We ran LAK ΔSCF on r2SCAN geometries on an In atom (neighbours O at 2.10, 2.15, 2.18, 2.26 and 2.30 Å; H at 1.86 Å; nearest metal Ga at 3.00 Å; 1.86 Å from the defect) at interstitial H (charge -1; as H on metal; nearest metals In at 1.9 Å, In at 2.1 Å, Ga at 3.1 Å, Ga at 3.1 Å and Zn at 3.4 Å) in amorphous InGaZnO4 of low density (5.24 g/cm³) (remark: not checked against measurements; a learned potential made the glass; usually not the lowest form at this charge; without the cell's charged background, about 0.2 eV higher per unit of positive charge) and found that its ΔEB(In 3d) with respect to the pristine-film In average is -0.58 eV.